{"formula": "Sr3In", "sg": "P4/mmm", "xc": "r²SCAN", "resistivity from phonons at 300 K (in the basal plane) [μΩ cm]": 37.28, "resistivity from phonons at 300 K (along c) [μΩ cm]": 25.82, "electron-phonon coupling constant λ": 0.356, "electrons' mean free path at 300 K [nm]": 7.881}
{"formula": "rhombohedral Zn₂RhBa", "sg": "R3m", "xc": "r²SCAN", "resistivity from phonons at 300 K (in the basal plane) [μΩ cm]": 32.64, "resistivity from phonons at 300 K (along c) [μΩ cm]": 119.8, "electron-phonon coupling constant λ": 0.492, "electrons' mean free path at 300 K [nm]": 5.857}